Calculated properties

## C3H7N3O3S in P21/c
r2SCAN+rVV10 results
principal EFG component Vzz at the S site: -2.10 ×10²¹ V/m²
asymmetry parameter of the electric field gradient at S: 0.61
unsigned quadrupole coupling constant (QCC) of S: 3.52 MHz
highest NQR transition frequency for S: 1.87 MHz

## Ba3ZrRu2O9 in P6_3/mmc, #194
r2SCAN results
principal EFG component Vzz at the Zr site: 1.36 ×10²¹ V/m²
asymmetry parameter of the electric field gradient at Zr: 0.00
unsigned quadrupole coupling constant (QCC) of Zr: 5.78 MHz
highest NQR transition frequency for Zr: 1.73 MHz
principal EFG component Vzz at the Ru site: 10.6 ×10²¹ V/m²
asymmetry parameter of the electric field gradient at Ru: 0.00

## LaPd2SnSb in P4/nmm
r2SCAN results
principal EFG component Vzz at the La site: 3.56 ×10²¹ V/m²
asymmetry parameter of the electric field gradient at La: 0.00
unsigned quadrupole coupling constant (QCC) of La: 17.7 MHz
highest NQR transition frequency for La: 3.80 MHz
principal EFG component Vzz at the Sn site: -13.7 ×10²¹ V/m²
asymmetry parameter of the electric field gradient at Sn: 0.00

## sodium tetraiodoindate in P2_1/c, #14
r2SCAN+rVV10 results
principal EFG component Vzz at the Na site: 0.186 ×10²¹ V/m²
asymmetry parameter of the electric field gradient at Na: 0.84
unsigned quadrupole coupling constant (QCC) of Na: 0.467 MHz
highest NQR transition frequency for Na: 0.260 MHz
principal EFG component Vzz at the In site: -4.30 ×10²¹ V/m²
asymmetry parameter of the electric field gradient at In: 0.89